Computed values

Calculations on Cs₂AuAs in Cmcm, #63 (at 2 GPa) with DFT-HSE06 yield a calculated band gap of 1.34 eV.
Calculations on Cd₃SSeTe in Cm, #8 with HISS+SOC yield a calculated band gap of 1.61 eV.
With DFT-HSE06, we obtain for CaZrIr2 in P4/mmm (-3% biaxial strain in the (001) plane) a calculated band gap of 0.00 eV.
With DFT-HSE06, we obtain for RbLi₂BiBr₃Cl₃ in P1, #1 (-1% biaxial strain in the (100) plane) a calculated band gap of 4.50 eV.
Calculations on LaTi₂Si₂N in I4/mmm, #139 (on the lattice of LaRu2Si2N) with r2SCAN+D3(BJ) yield a calculated band gap of 0.00 eV.
With DFT-HSE06, we obtain for Ca4TeSeF4 in Cmmm (+1% biaxial strain in the (001) plane) a calculated band gap of 2.86 eV.
Calculations on Rb2HgSe2 in I4/mmm with DFT-HSE06 yield a calculated band gap of 2.58 eV.
Calculations on Ba₂LaTaO₆ in C2/m, #12 (-3% biaxial strain in the (001) plane, other dimensions held) with DFT-HSE06 yield a calculated band gap of 5.12 eV.